Calculations on cubic cadmium telluride (CdTe) [#216] (compression ∥ [111], all other σij = 0) with GGA-PBEsol yield a compressive true stress σ_true at 12% compressive strain of 5.20 GPa, a compressive true stress σ_true at 14% compressive strain of 5.87 GPa, a compressive true stress σ_true at 16% compressive strain of 6.45 GPa, a compressive true stress σ_true at 18% compressive strain of 7.01 GPa, a compressive true stress σ_true at 20% compressive strain of 7.46 GPa and a compressive true stress σ_true at 22% compressive strain of 7.88 GPa. With GGA-PBEsol, we obtain for NbAl3 [I4/mmm] (D022 structure, in compression along [100], other stresses relaxed) a compressive true stress σ_true at 0.8% compressive strain of 1.72 GPa, a compressive true stress σ_true at 2% compressive strain of 4.34 GPa, a compressive true stress σ_true at 4% compressive strain of 8.75 GPa, a compressive true stress σ_true at 6% compressive strain of 13.1 GPa, a compressive true stress σ_true at 8% compressive strain of 17.2 GPa and a compressive true stress σ_true at 10% compressive strain of 20.5 GPa.